With r2SCAN+rVV10, we obtain for the band of the C-C stretch of CH bonded to two C and Ru (mixed with the skeletal bend at CH bonded to two C and Ru; bend of CH bonded to two C and Ru; the lower in wavenumber of 2 such; one mode per cell) at the reacting site after the step Ru(chd)(CO)3 → Ru(chd)(CO)2* + CO (chd = 1,3-cyclohexadiene) on hydroxylated (101) face of α-cristobalite SiO2 with 4.9 OH nm⁻² present as single silanols (1.6 nm² cell) (remark: such values missed their lab check in r2SCAN+rVV10; the product may have lower forms) a ν̃_harm of 1011 1/cm.